DFT results

crystal, symmetry, system, functional, largest spin moment on one atom [μB]
CoF4Na, Cmmm, "(0 1 0)-oriented surface, 10.7 Å thin film", PBEsol, 2.940
MnNiO6Ti2, R3, -, r2SCAN+rVV10, 3.955